{"formula": "CdO", "sg": "F-43m", "xc": "r²SCAN", "mean phonon frequency (Cd) [cm-1]": 118, "mean phonon frequency (O) [cm-1]": 393}
{"formula": "AlTa3(PO4)6", "sg": "R3", "xc": "r²SCAN", "mean phonon frequency (Al) [cm-1]": 401, "mean phonon frequency (Ta) [cm-1]": 192, "mean phonon frequency (P) [cm-1]": 662, "mean phonon frequency (O) [cm-1]": 524}
{"formula": "SrNb4O6", "sg": "P4/mmm", "xc": "r²SCAN", "mean phonon frequency (Sr) [cm-1]": 88, "mean phonon frequency (Nb) [cm-1]": 220, "mean phonon frequency (O) [cm-1]": 418}
{"formula": "Sr6MgRu2O12", "sg": "C2/m", "xc": "r²SCAN", "mean phonon frequency (Sr) [cm-1]": 135, "mean phonon frequency (Mg) [cm-1]": 357, "mean phonon frequency (Ru) [cm-1]": 275, "mean phonon frequency (O) [cm-1]": 387}
{"formula": "MnScInS4", "sg": "Imma", "xc": "r²SCAN", "mean phonon frequency [cm-1]": 199, "Debye temperature of the mean phonon frequency [K]": 381, "widest phonon gap [cm-1]": 0, "zero point energy [meV/atom]": 36.9, "isochoric specific heat at 298 K [J/(g K)]": 0.466}
{"formula": "LaFe2SnO6", "sg": "P1", "xc": "r2SCAN+U", "mean phonon frequency (La) [cm-1]": 125, "mean phonon frequency (Fe) [cm-1]": 227, "mean phonon frequency (Sn) [cm-1]": 202, "mean phonon frequency (O) [cm-1]": 409}
{"formula": "Tutton salt Tl2Mg(SeO4)2·6H2O", "xc": "r²SCAN", "mean phonon frequency (Tl) [cm-1]": 40, "mean phonon frequency (Mg) [cm-1]": 320, "mean phonon frequency (H) [cm-1]": 1700, "mean phonon frequency (Se) [cm-1]": 321, "mean phonon frequency (O) [cm-1]": 410}
{"formula": "spinel Mg2SiO4", "xc": "r²SCAN", "mean phonon frequency (Mg) [cm-1]": 362, "mean phonon frequency (Si) [cm-1]": 567, "mean phonon frequency (O) [cm-1]": 519}
{"formula": "Heusler Rh2MnGe", "xc": "r²SCAN", "mean phonon frequency (Rh) [cm-1]": 153, "mean phonon frequency (Mn) [cm-1]": 226, "mean phonon frequency (Ge) [cm-1]": 167}
{"formula": "La2NiO4", "sg": "P42/ncm", "xc": "r2SCAN+U", "mean phonon frequency (La) [cm-1]": 132, "mean phonon frequency (Ni) [cm-1]": 244, "mean phonon frequency (O) [cm-1]": 350}
{"formula": "α-ZnC2O4·2H2O", "xc": "r2SCAN+rVV10", "mean phonon frequency (Zn) [cm-1]": 169, "mean phonon frequency (H) [cm-1]": 1703, "mean phonon frequency (C) [cm-1]": 968, "mean phonon frequency (O) [cm-1]": 486}
{"formula": "Ba3NiON2", "sg": "P4/mmm", "xc": "r²SCAN", "mean phonon frequency (Ba) [cm-1]": 92, "mean phonon frequency (Ni) [cm-1]": 208, "mean phonon frequency (O) [cm-1]": 209, "mean phonon frequency (N) [cm-1]": 376}
{"formula": "LiCoPO4", "sg": "C2/c", "xc": "r2SCAN+U", "mean phonon frequency (Li) [cm-1]": 361, "mean phonon frequency (Co) [cm-1]": 202, "mean phonon frequency (P) [cm-1]": 643, "mean phonon frequency (O) [cm-1]": 514}
{"formula": "half-Heusler TaFeSb", "sg": "F-43m", "xc": "r²SCAN", "mean phonon frequency (Ta) [cm-1]": 143, "mean phonon frequency (Fe) [cm-1]": 270, "mean phonon frequency (Sb) [cm-1]": 174}
{"formula": "Sb2Se2S", "sg": "R-3m", "xc": "r2SCAN+rVV10", "mean phonon frequency (Sb) [cm-1]": 93, "mean phonon frequency (Se) [cm-1]": 119, "mean phonon frequency (S) [cm-1]": 170}
{"formula": "LaRh2O6", "sg": "P-31m", "xc": "r²SCAN", "mean phonon frequency [cm-1]": 344, "Debye temperature of the mean phonon frequency [K]": 659, "widest phonon gap [cm-1]": 42, "zero point energy [meV/atom]": 63.9, "isochoric specific heat at 298 K [J/(g K)]": 0.395}
{"formula": "Ti5Ga3", "sg": "P6_3/mcm", "xc": "r²SCAN", "mean phonon frequency (Ti) [cm-1]": 209, "mean phonon frequency (Ga) [cm-1]": 177}
{"formula": "Rb2BeF4", "sg": "Pnma", "xc": "r²SCAN", "mean phonon frequency (Rb) [cm-1]": 85, "mean phonon frequency (Be) [cm-1]": 724, "mean phonon frequency (F) [cm-1]": 266}
{"formula": "PtIn6Si2O9", "sg": "Fm-3m", "xc": "r²SCAN", "mean phonon frequency (Pt) [cm-1]": 148, "mean phonon frequency (In) [cm-1]": 138, "mean phonon frequency (Si) [cm-1]": 570, "mean phonon frequency (O) [cm-1]": 441}
{"formula": "Li8CoO6", "sg": "P63cm", "xc": "r2SCAN+U", "mean phonon frequency (Li) [cm-1]": 438, "mean phonon frequency (Co) [cm-1]": 301, "mean phonon frequency (O) [cm-1]": 402}
{"formula": "3R-WSe2", "xc": "r2SCAN+rVV10", "mean phonon frequency (W) [cm-1]": 168, "mean phonon frequency (Se) [cm-1]": 201}
{"formula": "CaCuO2", "sg": "P4/mmm", "xc": "r²SCAN", "mean phonon frequency [cm-1]": 293, "Debye temperature of the mean phonon frequency [K]": 563, "widest phonon gap [cm-1]": 0, "zero point energy [meV/atom]": 54.6, "isochoric specific heat at 298 K [J/(g K)]": 0.612}
{"formula": "BaAu2SiS4", "sg": "I222", "xc": "r2SCAN+rVV10", "mean phonon frequency (Ba) [cm-1]": 69, "mean phonon frequency (Au) [cm-1]": 75, "mean phonon frequency (Si) [cm-1]": 381, "mean phonon frequency (S) [cm-1]": 260}
{"formula": "ScAu3", "sg": "Pmmn", "xc": "r²SCAN", "mean phonon frequency (Sc) [cm-1]": 193, "mean phonon frequency (Au) [cm-1]": 84}
{"formula": "Ba6Te5S", "sg": "C2/m", "xc": "r2SCAN+rVV10", "mean phonon frequency (Ba) [cm-1]": 82, "mean phonon frequency (Te) [cm-1]": 85, "mean phonon frequency (S) [cm-1]": 147}
{"formula": "Ba2AgSb", "sg": "Fm-3m", "xc": "r2SCAN+rVV10", "mean phonon frequency (Ba) [cm-1]": 72, "mean phonon frequency (Ag) [cm-1]": 51, "mean phonon frequency (Sb) [cm-1]": 86}
{"formula": "quadruple perovskite TmCu3Fe4O12", "sg": "Im-3", "xc": "r2SCAN+U", "mean phonon frequency (Tm) [cm-1]": 69, "mean phonon frequency (Cu) [cm-1]": 269, "mean phonon frequency (Fe) [cm-1]": 256, "mean phonon frequency (O) [cm-1]": 443}
{"formula": "ScPtP", "sg": "Pnma", "xc": "r²SCAN", "mean phonon frequency (Sc) [cm-1]": 224, "mean phonon frequency (Pt) [cm-1]": 85, "mean phonon frequency (P) [cm-1]": 298}
{"formula": "Sr5P8", "sg": "C2/m", "xc": "r2SCAN+rVV10", "mean phonon frequency (Sr) [cm-1]": 115, "mean phonon frequency (P) [cm-1]": 265}
{"formula": "melilite-type Gd2Be2GeO7", "xc": "r²SCAN", "mean phonon frequency (Gd) [cm-1]": 134, "mean phonon frequency (Be) [cm-1]": 681, "mean phonon frequency (Ge) [cm-1]": 313, "mean phonon frequency (O) [cm-1]": 471}
{"formula": "BaCu2F7", "sg": "C2/c", "xc": "r²SCAN", "mean phonon frequency [cm-1]": 251, "Debye temperature of the mean phonon frequency [K]": 481, "widest phonon gap [cm-1]": 36, "zero point energy [meV/atom]": 46.7, "isochoric specific heat at 298 K [J/(g K)]": 0.545}
{"formula": "AgNb2F12", "sg": "P-1", "xc": "r2SCAN+rVV10", "mean phonon frequency (Ag) [cm-1]": 148, "mean phonon frequency (Nb) [cm-1]": 261, "mean phonon frequency (F) [cm-1]": 303}